In$_2$MgSr$_3$ (#123) by DFT-r2SCAN -> V$_{zz}$(Mg) 0.32 ×10²¹ V/m², EFG asymmetry parameter η at the Mg site 0.00, absolute value of the nuclear quadrupole coupling constant of magnesium 1.52 MHz, highest NQR transition frequency for Mg 0.456 MHz, V$_{zz}$(In) -1.32 ×10²¹ V/m², EFG asymmetry parameter η at the In site 0.00
YSr$_4$S$_5$ (#87) by r2SCAN+rVV10 -> formation enthalpy -2.42 eV/atom
ZnCs₂F₄ (I4/mmm, #139) by DFT-r2SCAN -> average Bader charge of Cs 0.91 e, average Bader charge of Zn 1.49 e, average Bader charge of F -0.83 e
Bi$_2$NaKRb$_4$ (#187) by r2SCAN+rVV10 -> electron band mass 0.11 mₑ
CdAg$_2$SiTe$_4$ (#121) by r2SCAN+rVV10 -> m$_n$* parallel to the (001) plane 0.10 mₑ, electron effective mass along the c axis 0.12 mₑ
Ti6PdZn (Pm-3) by DFT-r2SCAN -> formation enthalpy -0.23 eV/atom
Na$_2$Cs$_3$I$_3$Cl$_2$ (#139) by r2SCAN shifted to the HSE06 gap + SOC -> RI (long-wavelength limit) 1.69, high-frequency relative permittivity 2.84, real part of the complex refractive index at 589 nm 1.72, long-wavelength birefringence 0.006, birefringence Δn at 589 nm 0.006, Abbe number V$_d$ 29
Y6Rh5Zn (Immm) by DFT-r2SCAN (remark: metallic, and in good metals electrons carry most of the heat) -> bulk/shear modulus ratio 2.80, longitudinal sound velocity v$_L$ 4.54 km s⁻¹, transverse elastic wave velocity v$_t$ 2.23 km s⁻¹, average elastic wave velocity v$_m$ 2.51 km s⁻¹, Θ$_D$ 274 K, amorphous limit of the lattice thermal conductivity 0.67 W/(m·K)
GaHgLiCl$_4$ (#12) by r2SCAN+rVV10 -> average Bader charge of Li 0.91 e, average Bader charge of Hg 0.02 e, average Bader charge of Ga 1.67 e, average Bader charge of Cl -0.65 e
Nb3VTe6 (P6322) by r2SCAN+rVV10 -> site-projected magnetic moment of V 2.12 μB
NiCoY (#187) by DFT-r2SCAN -> reflectivity (450 nm) 60 %, reflectivity (550 nm) 58 %, reflectivity (633 nm) 58 %, reflectivity (650 nm) 58 %
Ca3AsP2 (P-62m) by r2SCAN+rVV10 -> bulk/shear modulus ratio 1.60, longitudinal sound velocity v$_L$ 5.94 km s⁻¹, transverse elastic wave velocity v$_t$ 3.47 km s⁻¹, average elastic wave velocity v$_m$ 3.85 km s⁻¹, Θ$_D$ 394 K, amorphous limit of the lattice thermal conductivity 0.85 W/(m·K)